DFT results

DFT-r2SCAN run on RbHgBiBrCl₅ [P1] finished: calculated bandgap = 3.28 eV
HSE03 run on BaInGe [C2/m] finished: calculated bandgap = 0.00 eV
DD-r2SCANH run on Sn₃TeSe₅ [R3], -1.5% (0001) biaxial strain finished: calculated bandgap = 0.97 eV
DFT-HSE06 run on chalcopyrite CuGaSe2 [I-42d], +1% biaxial strain in the (100) plane finished: calculated bandgap = 1.33 eV [observed: unstrained CuGaSe2 (chalcopyrite, I-42d): band gap = 1.68 eV]
HISS run on ZrAgSn [I4mm] finished: calculated bandgap = 0.00 eV
GW (G₀W₀@HSE06) run on CuAgCdGeS₂Te₂ [C2] finished: calculated bandgap = 0.78 eV
HSE12+SOC run on TiVGe [I4/mmm] finished: calculated bandgap = 0.00 eV
PBEsol0 run on Zn3S2Te [P3m1], -1.5% biaxial strain in the (0001) plane, other dimensions held finished: calculated bandgap = 1.84 eV
DFT-HSE06 run on Fr₂PIBr₄ [I4mm] finished: calculated bandgap = 3.10 eV
PBE0-1/3 run on SrCO3 [R3m], +1.5% uniaxial strain along [0001] finished: calculated bandgap = 7.81 eV
DFT-PBEsol run on Zn₅CdTe₆ [P31m] finished: calculated bandgap = 1.11 eV
AM05 run on MgCaScIn [F-43m] finished: calculated bandgap = 0.00 eV
DFT-PBEsol run on Be₄ZnCdSe₆ [P1] finished: calculated bandgap = 2.49 eV
DFT-HSE06 run on VNb₂ [P3̄m1] finished: calculated bandgap = 0.00 eV
DFT-PBEsol run on Cs₃RbBr₈ [Cm] finished: calculated bandgap = 1.97 eV
DFT-HSE06 run on IrCu₂Al [F4̄3m] finished: calculated bandgap = 0.00 eV